With r²SCAN+U and HSE06, we obtain for tetragonal yttrium chromate(V) (YCrO4) (space group #98) an ε_inf of 4.04, an ionic contribution to the dielectric constant of 9.55, a refractive index of 2.01, a n_max − n_min of 0.216, a sub-bandgap reflectance of 0.113 and an electronic polarisability of 9.50 Å³ per formula unit. With r2SCAN meta-GGA, we obtain for rhombohedral ordered In0.5Al0.5F3 (space group #148) a Fröhlich polaron constant α of conduction electrons of 3.53, an electron polaron binding energy of 217 meV, a conduction-band polaron mass of 1.3 m_e and a ⟨ħω_LO⟩ of 59 meV.